When a sheet of WSSe (R3m) (2 layers) is calculated with PBE+D3(BJ), the ⟨dNN⟩ is 2.454 angstrom, the vertical distance between the top and bottom atoms is 9.518 angstrom and the average spacing between adjacent layers is 6.258 angstrom. When the In2AlAs2Sb(1 0 0) surface (Imm2, orthorhombic) (8.5 Å thick) is calculated with r²SCAN, the ⟨dNN⟩ is 2.576 angstrom, the slab thickness d between the centres of the outermost atoms is 7.072 angstrom and the shortest interatomic distance d_min is 2.429 angstrom. We ran GGA-PBE on a (10-10) surface slab of ZnO (≈14 Å thick, Zn → Mg substitution at the outermost Zn sites) and found that its ⟨dNN⟩ is 1.956 angstrom, its vertical distance between the top and bottom atoms is 12.26 angstrom and its first-neighbor distance from a substitutional site to the film's host atoms is 1.893 angstrom. We ran GGA-PBE on the PbSn4SeTe4(1 0 0) surface (I4mm, tetragonal) (9.0 Å thick) and found that its ⟨dNN⟩ is 2.965 angstrom, its slab thickness d between the centres of the outermost atoms is 7.438 angstrom and its shortest interatomic distance d_min is 2.776 angstrom. When the ordered Co2Si0.5Ge0.5(0 1 0) surface (P21/m, monoclinic) (7.4 Å thick) is calculated with GGA-PBEsol, the ⟨dNN⟩ is 2.310 angstrom, the slab thickness d between the centres of the outermost atoms is 6.094 angstrom and the shortest interatomic distance d_min is 2.245 angstrom. When the (11-20) surface of TiNiSi4 (R-3m) (5.5 Å film) is calculated with GGA-PBE, the ⟨dNN⟩ is 2.349 angstrom, the slab thickness d between the centres of the outermost atoms is 3.816 angstrom and the shortest interatomic distance d_min is 2.278 angstrom. When the NiAs-type ZrTe(11-20) surface (P63/mmc, hexagonal) (3.7 Å thick) is calculated with GGA-PBE, the ⟨dNN⟩ is 2.942 angstrom, the slab thickness d between the centres of the outermost atoms is 2.888 angstrom and the shortest interatomic distance d_min is 2.942 angstrom. When the C49-TiSi2(0 0 1) surface (5.3 Å thick) is calculated with LDA, the ⟨dNN⟩ is 2.460 angstrom, the slab thickness d between the centres of the outermost atoms is 3.729 angstrom and the shortest interatomic distance d_min is 2.356 angstrom. When the (001) surface of GeSiO4 (P21) (7.0 Å film) is calculated with GGA-PBEsol, the ⟨dNN⟩ is 1.642 angstrom, the slab thickness d between the centres of the outermost atoms is 6.512 angstrom and the shortest interatomic distance d_min is 1.632 angstrom. We ran GGA-PBE on the (001) surface of Ti (Fm-3m) (8.2 Å film) and found that its ⟨dNN⟩ is 2.759 angstrom, its slab thickness d between the centres of the outermost atoms is 6.211 angstrom and its shortest interatomic distance d_min is 2.759 angstrom. We ran GGA-PBEsol on the (100) surface of Ru2PAs (Pmn21) (6.4 Å film) and found that its ⟨dNN⟩ is 2.315 angstrom, its slab thickness d between the centres of the outermost atoms is 5.230 angstrom and its shortest interatomic distance d_min is 2.216 angstrom. We ran GGA-PBE on the (10-10) surface of wurtzite ZnTe (P63mc) (15.1 Å film) and found that its ⟨dNN⟩ is 2.630 angstrom, its slab thickness d between the centres of the outermost atoms is 13.01 angstrom and its shortest interatomic distance d_min is 2.546 angstrom. When the CaHfO2F2(11-20) surface (R3m, rhombohedral) (5.5 Å thick) is calculated with LDA, the ⟨dNN⟩ is 2.038 angstrom, the slab thickness d between the centres of the outermost atoms is 6.661 angstrom and the shortest interatomic distance d_min is 1.912 angstrom. We ran GGA-PBEsol on the cubic InP(1 1 0) surface (F-43m, cubic) (6.2 Å thick) and found that its ⟨dNN⟩ is 2.526 angstrom, its slab thickness d between the centres of the outermost atoms is 4.613 angstrom and its shortest interatomic distance d_min is 2.509 angstrom. We ran GGA-PBE on the ordered Ga0.8Al0.2Sb(11-20) surface (R3m, rhombohedral) (4.4 Å thick) and found that its ⟨dNN⟩ is 2.646 angstrom, its slab thickness d between the centres of the outermost atoms is 2.807 angstrom and its shortest interatomic distance d_min is 2.642 angstrom. When the (100) surface of SnGe (C2/m) (10.7 Å film) is calculated with GGA-PBEsol, the ⟨dNN⟩ is 2.714 angstrom, the slab thickness d between the centres of the outermost atoms is 9.777 angstrom and the shortest interatomic distance d_min is 2.535 angstrom. When the CuInSe2(11-20) surface (R3m, rhombohedral) (8.2 Å thick) is calculated with GGA-PBEsol, the ⟨dNN⟩ is 2.419 angstrom, the slab thickness d between the centres of the outermost atoms is 6.689 angstrom and the shortest interatomic distance d_min is 2.314 angstrom. We ran GGA-PBE on the (010) surface of SnPbSi3CGe4 (Cm) (3.9 Å film) and found that its ⟨dNN⟩ is 2.242 angstrom, its slab thickness d between the centres of the outermost atoms is 3.629 angstrom and its shortest interatomic distance d_min is 1.780 angstrom. When a two-dimensional crystal of AgSiF6 (P-1, triclinic) (layer count 2) is calculated with PBE+D3(BJ), the ⟨dNN⟩ is 1.760 angstrom, the vertical distance between the top and bottom atoms is 6.838 angstrom and the average spacing between adjacent layers is 4.030 angstrom. We ran GGA-PBEsol on the ordered TiPtGe0.5Si0.5(11-20) surface (R3m, rhombohedral) (4.2 Å thick) and found that its ⟨dNN⟩ is 2.440 angstrom, its slab thickness d between the centres of the outermost atoms is 2.312 angstrom and its shortest interatomic distance d_min is 2.394 angstrom. We ran r²SCAN on the (010) surface of MgZn2Se3 (Imm2) (6.1 Å film) and found that its ⟨dNN⟩ is 2.420 angstrom, its slab thickness d between the centres of the outermost atoms is 4.434 angstrom and its shortest interatomic distance d_min is 2.385 angstrom. We ran GGA-PBEsol on the CuPt-type In0.5Ga0.5As(11-20) surface (6.2 Å thick) and found that its ⟨dNN⟩ is 2.501 angstrom, its slab thickness d between the centres of the outermost atoms is 4.813 angstrom and its shortest interatomic distance d_min is 2.443 angstrom. We ran GGA-PBE on a (001) film of BaAgO2 (about 9 Å thick (on the ordered crystal's own axes), with Rb for the outermost Ba) and found that its ⟨dNN⟩ is 2.192 angstrom, its vertical distance between the top and bottom atoms is 6.913 angstrom and its first-neighbor distance from a substitutional site to the film's host atoms is 2.790 angstrom. We ran GGA-PBEsol on the PbSiGe2(11-20) surface (R3m, rhombohedral) (6.3 Å thick) and found that its ⟨dNN⟩ is 2.525 angstrom, its slab thickness d between the centres of the outermost atoms is 5.119 angstrom and its shortest interatomic distance d_min is 2.431 angstrom.